DFT results

According to PBEsol, randomly located carbon interstitial defects (C_i) in CoAl intermetallic [Pm-3m] (6.1 defects per 100 lattice sites, initialized ferromagnetically) (remark: not fully relaxed) has a mass per unit volume of 6.09 g/cm³ and a volumetric strain with respect to the ideal crystal with an equal number of sites (error bar of at least 0.5 percentage points) of 6.2 %. At the rev-vdW-DF2 level, solid Zn2(C6H19N4Si)2(hmds)2 (C6H19N4Si has SMILES CN(C)[Si]([NH-])(N(C)C)N(C)C) (molecular crystal, space group P21/c, 2 formula units per primitive cell) shows a volumetric mass density of 1.292 g/cm³ and a lattice repeat distance along the unique axis of 21.672 Å. According to PBEsol, randomly placed W atoms on Al sites in Al3Sc [Pm-3m] (5.8 per 100 lattice sites, or 8% of the Al sites) has a mass per unit volume of 3.97 g/cm³ and a volumetric strain with respect to the ideal crystal with an equal number of sites (error bar of at least 0.5 percentage points) of 0.1 %. According to PBEsol, randomly distributed In_Al substitutional defects in Al [Fm-3m] (defect-to-lattice-site ratio 25.0:100) (remark: a cell changed shape, which a film might not allow) has a mass per unit volume of 4.29 g/cm³ and a volumetric strain with respect to the ideal crystal with an equal number of sites (error bar of at least 0.5 percentage points) of 16.9 %. According to r2SCAN+rVV10, tetragonal (P42/nmc) Hf0.5Zr0.5O2 with Ca on 3.12% of the cation sites, compensating vacancies on 1.56% of the O sites and uncompensated vacancies on 1.56% of the O sites (stress-free, one quasi-random Zr16Hf15CaO62 cell) has a mass per unit volume of 8.059 g/cm³ and an effective phonon frequency of the polar modes of 183 cm^-1. At the rev-vdW-DF2 level, solid Ti(C9H15N2)(C5H5)Cl2 (C9H15N2 has SMILES CC(C)c1cc(C(C)C)[n-]n1) (molecular crystal, space group P21/c, 12 formula units per primitive cell) shows a volumetric mass density of 1.410 g/cm³ and a lattice repeat distance along the unique axis of 14.976 Å. According to r2SCAN+rVV10, magnesium-doped tetragonal HfO2 (space group P42/nmc) with Mg on 6.25% of its cation sites and compensating vacancies on 3.12% of its O sites (epitaxial constraint: polar phase (111), biaxial strain -2%, orientation of lowest energy for this phase, 1 SQS, Hf30Mg2O62) (remark: the tetragonal cell is distorted, and is tetragonal only on average) has a mass per unit volume of 9.941 g/cm³ and an effective phonon frequency of the polar modes of 233 cm^-1. At the PBEsol level, randomly distributed Br_Cu substitutional defects in Cu [Fm-3m] (defect-to-lattice-site ratio 2.9:100) shows a mass per unit volume of 9.15 g/cm³ and a volumetric strain with respect to the ideal crystal with an equal number of sites (error bar of at least 0.5 percentage points) of 3.2 %. According to PBEsol, randomly distributed Al_Si substitutional defects in cobalt silicide (CoSi2) [Fm-3m] (defect-to-lattice-site ratio 12.1:100, corresponding to 18% of the silicon positions) has a mass per unit volume of 4.94 g/cm³ and a volumetric strain with respect to the ideal crystal with an equal number of sites (error bar of at least 0.5 percentage points) of 2.7 %. According to rev-vdW-DF2, solid Fe(C6H8P)(C5H5) (C6H8P has SMILES PCc1cc[cH-]c1) (crystal of discrete molecules packed in P21/c, 4 f.u. in the primitive cell) has a volumetric mass density of 1.522 g/cm³, a lattice repeat distance along the unique axis of 7.480 Å and a lowest optic mode frequency at the Brillouin-zone centre of 4 cm^-1. At the PBEsol level, randomly located fluorine interstitial defects (F_i) in Ta [Im-3m] (defect-to-lattice-site ratio 3.0:100) shows a mass per unit volume of 16.9 g/cm³ and a volumetric strain with respect to the ideal crystal with an equal number of sites (error bar of at least 0.5 percentage points) of 1.7 %. At the r2SCAN+rVV10 level, (Si, Ce) co-doped monoclinic Hf0.5Zr0.5O2 (P21/c) with 3.12% Si and 3.12% Ce on the cation sites (fully relaxed, single Hf15Zr15SiCeO64 SQS) shows a mass per unit volume of 7.764 g/cm³ and an effective phonon frequency of the polar modes of 347 cm^-1. According to PBEsol, randomly distributed Ge_Al substitutional defects in CuAl2 intermetallic [I4/mcm] (defect-to-lattice-site ratio 11.9:100, corresponding to 18% of the aluminum positions) has a mass per unit volume of 5.07 g/cm³ and a volumetric strain with respect to the ideal crystal with an equal number of sites (error bar of at least 0.5 percentage points) of 0.8 %. At the r2SCAN+rVV10 level, neodymium-doped tetragonal ZrO2 (space group P42/nmc) with Nd on 6.25% of its cation sites and compensating vacancies on 1.56% of its O sites (epitaxial constraint: polar phase (001), biaxial strain 0%, orientation of lowest energy for this phase, 1 SQS, Zr30Nd2O63) shows a mass per unit volume of 6.080 g/cm³ and an effective phonon frequency of the polar modes of 216 cm^-1. According to rev-vdW-DF2, solid Zr2(C7H17N2O)2(OiPr)6 (C7H17N2O has SMILES CN(C)CC([O-])CN(C)C) (crystalline molecular solid, C2/c, 4 formula units per primitive unit cell, crystallographic disorder removed in the model) has a volumetric mass density of 1.310 g/cm³ and a lattice repeat distance along the unique axis of 12.311 Å. At the r2SCAN+rVV10 level, wurtzite ZnO with 8.33% Na and 8.33% Sc on the cation sublattice (fully relaxed, single Zn40Na4Sc4O48 SQS) shows a mass per unit volume of 5.226 g/cm³, an effective polar phonon frequency perpendicular to c of 399 cm^-1 and an ω_eff,∥ of the polar phonons (∥ c) of 352 cm^-1.